First-principles data

Calculations on C15 ZrCo$_2$ (Fd$\bar{3}$m) with DFT (r2SCAN) yield an electron-phonon coupling constant λ of 0.559 and an electrons' mean free path at 300 K of 2.068 nm.
Calculations on YTeF (R-3m) with AM05 (remark: doubtful: it includes the strain energy of another functional's geometry) yield a formation energy of -2.50 eV per atom.
Calculations on PtPdSi (P4/nmm) with MACE-MPA-0 (machine-learned potential) yield a formation energy of -0.57 eV per atom.
With DFT-PBEsol, we obtain for Cu2AlBiO6 (R3) a net magnetic moment of 0.20 μB per atom.
Calculations on GaAl5P6 (P-4m2) (at 4 GPa) with DFT (r2SCAN) (remark: doubtful: the differences between the cells may be largely numerical noise or rounding) yield a lowest optical phonon at the zone centre (negative if imaginary) of 79.08 cm⁻¹.
Calculations on Ni$_4$Zn$_3$Al (I4/mmm) with hybrid DFT (HSE06) yield a density of states within about 0.2 eV of the Fermi level of 0.272 states/eV per atom.
With DFT-PBEsol, we obtain for Hf3Si4C7 (R3m) (remark: doubtful) a mean electron effective mass of 0.58 electron masses.
With DFT-PBEsol, we obtain for YV$_2$Ga$_2$ (I4/mmm) (under 5 GPa pressure) a density of states within about 0.2 eV of the Fermi level of 0.944 states/eV per atom.
With hybrid DFT (HSE06), we obtain for Ag$_2$ZrSeTe$_2$ (Cmc2$_1$) a calculated band gap of 0.62 eV.
Calculations on ZrNi$_2$In (Fm$\bar{3}$m) (lattice fixed to that of TiNi$_2$In) with DFT (r2SCAN) yield a mean distance to the nearest neighbour of 2.627 Å and a mean distance from the Zr site to its 8 nearest neighbours of 2.627 Å.
Calculations on RhCu$_3$ (Pmmm) with DFT (r2SCAN) yield a formation energy of 0.06 eV per atom.
With HSE12s, we obtain for Ni$_2$AuAl (P4/mmm) a density of states within about 0.2 eV of the Fermi level of 0.158 states/eV per atom and a mean Fermi velocity of 5.803 10⁵ m/s.